Calculated properties

At the ωB97M-V//r²SCAN+rVV10 level, adsorbed PCl3 on a bare α-Al2O3 (0001) surface (not dissociated, surface concentration 0.73E14 cm-2) (remark: not checked against measurements; at best metastable, as a reacted form is lower in r2SCAN+rVV10) shows an adsorption energy (negative if bound) of -0.76 eV.
At the optB88-vdW//rev-vdW-DF2 level, CH3CH(CH3)OH adsorbed on Ir(111) precovered with 11.6 F per nm² (1.03 nm² cell) (remark: the same calculation in rev-vdW-DF2 missed its lab check on clean surfaces) shows an adsorption energy E_ads (negative = bound) of -2.41 eV and an E_ads − E_ads(clean surface), positive if weaker of -1.50 eV.
At the r²SCAN+rVV10//rev-vdW-DF2 level, O2/NiSi(111) with mixed Ni/Si termination (remark: the same calculation in rev-vdW-DF2 missed its lab check) shows an adsorption energy E_ads (negative = bound) of -3.17 eV and a formation energy relative to H2O(g) and H2(g) of 1.80 eV.
At the RPBE-D3//r²SCAN+rVV10 level, NMe3 adsorbed on Si(100)-(2×1), with one H on each dimer atom (not dissociated, surface concentration 0.85E14 cm-2) (remark: not checked against measurements) shows an adsorption energy (negative if bound) of -0.27 eV.